r2SCAN run on NiSi9 (space group R-3m) finished: volume = 18 Å³ per atom
r2SCAN run on Mg2Al4ZrTiN8 (space group P1) finished: volume = 12 Å³ per atom
r²SCAN+U run on cubic Cu3FeO6 (space group Ia-3) finished: volume = 10 Å³ per atom
r2SCAN run on orthorhombic Mo2O5Sr2 (space group Pbam) finished: volume = 15 Å³ per atom